Calculated properties

According to CCSD(T)//ωB97X-D3(BJ), the gas-phase dissociation SiH3(OMe) → SiH3 + OCH3 (remark: not checked against measurements) has a bond dissociation energy D_0 of 4.73 eV.